Calculated properties

- ordered Hf<sub>0.25</sub>Zr<sub>0.25</sub>Ti<sub>0.5</sub>Ge in #25, 2 + 2 superlattice: rev-vdW-DF2 E<sub>form</sub> -0.49 eV atom⁻¹
- VAsBr, ultrathin sheet: PBE+D3(BJ) maximum site-projected spin moment 0.769 Bohr magnetons
- ordered Sn<sub>0.5</sub>Ge<sub>0.5</sub>S<sub>0.25</sub>Se<sub>0.5</sub>Te<sub>0.25</sub> in #6, 2 + 2 superlattice: GLLB-SC average electron effective mass 0.49 m₀
- Li2TaNbO6 in R3: MACE-MPA-0 (machine-learned potential) average volume per atom 11.0 Å^3/atom
- InBSb<sub>2</sub> in #115: r²SCAN DOS within ~0.4 eV of E<sub>F</sub> 0.112 states/eV per atom
- ordered Cd<sub>0.5</sub>Hg<sub>0.5</sub>O in #123, 1 + 1 superlattice: LDA (remark: doubtful: the average over energy may be far from the value at the Fermi level itself, and can even change the other way) DOS within ~0.4 eV of E<sub>F</sub> 0.130 states/eV per atom
- PdPtTe<sub>2</sub>Se<sub>2</sub> in #156, 1 + 1 superlattice: GGA-PBEsol D<sub>calc</sub> 9.151 g/cc, mean nearest-neighbour (NN) spacing 2.598 Å, cell parameter a 3.909 Å, lattice parameter c 9.798 Å, average distance d<sub>avg</sub> from Pd to the 6 nearest atoms 2.608 Å, average distance d<sub>avg</sub> from Pt to the 6 nearest atoms 2.613 Å
- RuRhCoNi in #6, 1 + 1 superlattice: GGA-PBEsol DOS within ~0.4 eV of E<sub>F</sub> 1.280 states/eV per atom, spin polarization near the Fermi level -22.83 %, maximum site-projected spin moment 1.750 Bohr magnetons
- Al<sub>3</sub>Ga<sub>3</sub>P<sub>4</sub>As<sub>2</sub> in #8, 1 + 1 superlattice: GGA-PBEsol average distance d<sub>avg</sub> from Ga to the 4 nearest atoms 2.395 Å, average distance d<sub>avg</sub> from Al to the 4 nearest atoms 2.392 Å
- In2Al2P2BiSb in Pm, 3 + 3 superlattice: GGA-PBE E<sub>form</sub> -0.09 eV atom⁻¹
- ZrNbCN in #129, 2 + 2 superlattice: MACE-MPA-0 (machine-learned potential) E<sub>form</sub> -1.17 eV atom⁻¹
- Sb<sub>2</sub>SeTe<sub>2</sub>, ultrathin sheet, two layers, turned 180°, Se over Sb: LDA (remark: doubtful) electron affinity (EA) 4.39 eV